Simulation summary

Na3Fe2(PO4)3 (space group C2/c) by r2SCAN+U shifted to the HSE06 gap → refractive index at 589 nm (at 4° from c) 1.73, refractive index at 589 nm (along b) 1.75, refractive index at 589 nm (nearly perpendicular to the bc plane) 1.77
hexagonal GaIrTa (space group #189) by r²SCAN → absorption of a small sphere in water (400 to 700 nm) 7.4 μm²/μm³, absorption of a small sphere in water (700 to 1350 nm) 3.2 μm²/μm³
cubic FeCrAs (space group #216) by r²SCAN → electrons per atom (filled shells, As 4p) 4.0, band centre from the Fermi level (filled shells, As 4p) -4.38 eV
Pd5Sb (space group Cmmm) by r²SCAN → mean interband ε2 from 800 to 2500 nm 45
rhombohedral HfY3Na3S8 (space group #166) by r²SCAN → mean electron mass 0.69 m_e
orthorhombic Sn2Y5Si2 (space group #64) by r²SCAN → energy of formation -0.85 eV/atom
tetragonal Zn3Au4Pd (space group #139) by r²SCAN → permittivity at 633 nm (ε1) -15, permittivity at 633 nm (ε2) 11
tetragonal TlFr4F5 (space group #79) by HSE06 → computed band gap 5.64 eV